Computed values

compound	space group	system	theory	remark	heat of solution of bulk bismuth at the Hf-rich limit [eV]	heat of solution of bulk bismuth at the N-rich limit [eV]
hafnium nitride	Fm3̄m	bismuth-on-nitrogen substitution (BiN), Δμ_i ≤ 0 and vacancy E_f ≥ 0 as the only bounds on the rich limits, no limits from other compounds	PBEsol on r2SCAN geometries	not checked against measurements	8.85	10.75